Formula, Symmetry, Case, Theory, Remark, Result
WSi2C3 (100), Imm2, slab thickness = 7.6 Å, PBEsol, -, γ_surf 2.03 J m⁻²
TaCoNiSi3, R3m, -, HSE12s, doubtful: the gap is so narrow that the bands may be crossed or inverted, theoretical lowest direct band-gap energy E_dir 1.159 eV
NiAs-type TiS, -, "point defect Sb_Ti, 1 of 18 replaced", rMS-RPBEl, -, electronic DOS in a window of about ±0.4 eV centered on the Fermi energy 0.604 states/eV per atom
Li6S2Se (101), I4/mmm, slab thickness = 11.9 Å, PBEsol, -, γ_surf 0.49 J m⁻²
Rb2MgCl2Br2, I4/mmm, "neutral point defect V_Mg, supercell size: 35 atoms", PBEsol+D3, -, total magnetic moment per cell 2 μB; largest local magnetic moment (spin contribution) 0.375 μB
Sr2Zn3O5 (010), Immm, slab thickness = 6.3 Å, HSE06, -, theoretical band gap 2.63 eV
Ca4Mg (110), I4/m, slab thickness = 13.6 Å, r2SCAN+rVV10, -, electronic DOS in a window of about ±0.2 eV centered on the Fermi energy 1.286 states/eV per atom
InHS, P-1, "point defect As_S, 1 of 8 replaced", PET-OMat-S+D3(BJ) (machine-learned potential), -, ΔE_sub 1.78 eV
Ru2Co5, -, "(0001) film, about 14 Å thick ({111} on the underlying cubic axes), with Fe for the outermost Ru", PBEsol+DMFT, -, max. long-lived d moment (PM state) 2.321 μB; maximum equal-time d-shell moment 2.662 μB
Ca4ZnSn2, R-3m, "neutral point defect H_i, 28-atom cell, chemical potentials of the pure elements", HSE06, doubtful: it includes the strain energy of another functional's geometry, E_f 0.43 eV
CuHg2InS4, Pmn21, "point defect Zn_Cu, 1 of 4 replaced", HSE06, doubtful: it includes the strain energy of another functional's geometry, ΔE_sub 0.11 eV
Pb2Sn2S3Te, P-1, "(100) surface, 13.8 Å film", HSE06, "doubtful: the cells may differ in a second way, such as a distortion that only some of them made, so their differences needn't come from the stated change", ionisation energy 5.29 eV
CsNaCuP, P21/m, "point defect Se_P, 1 of 8 replaced", HSE06, -, theoretical largest Eg near the Fermi energy 1.364 eV; theoretical occupied-unoccupied gap 0.000 eV
Mn4RhCo3, I4/mmm, "(100) surface, 6.1 Å film", PBEsol, -, magnetization M 1.97 Bohr magnetons per atom
BaCa3Se4 (110), P4/mmm, slab thickness = 12.2 Å, r2SCAN, -, CBM depth below vacuum 2.11 eV
SrIrZnSn, R3m, "point defect Pb_Sn, 1 of 8 replaced", PBEsol, -, ΔE_sub 0.68 eV
PtNi3Cu2Al4 (11-20), P3m1, slab thickness = 6.0 Å, r2SCAN+rVV10, -, work function Φ 4.76 eV
Cs2Lu2Bi2S, I4/mmm, "neutral point defect V_S, 35-atom cell, chemical potentials of the pure elements", HSE06, doubtful: it includes the strain energy of another functional's geometry, E_f 4.39 eV
L12 Fe3Pt, Pm-3m, "(311) surface, 4.4 Å film", HSE06, -, work function Φ 4.44 eV
CsRb4I5, Immm, "(100) surface, 7.8 Å film", PET-OMat-S (machine-learned potential), -, γ_surf 0.15 J m⁻²
V4CoNi4, I4/mmm, -, r2SCAN, -, electronic DOS in a window of about ±0.4 eV centered on the Fermi energy 1.206 states/eV per atom; ΔE_mix vs. I4/mmm V4Co5 and I4/mmm V4Ni5 21.11 meV/atom
HfTiMoCo (110), F-43m, slab thickness = 6.6 Å, HSE06, doubtful: it includes the strain energy of another functional's geometry, γ_surf 2.63 J m⁻²
TaNb6In, Pm-3, "neutral Nb-on-Ta antisite, 32-atom cell", HSE06, -, electronic DOS in a window of about ±0.4 eV centered on the Fermi energy 0.766 states/eV per atom
GaAl6N3P4, R3m, "neutral Al vacancy (site 1 of 6), 42-atom cell, from the pure elements", PBEsol, -, E_f 3.68 eV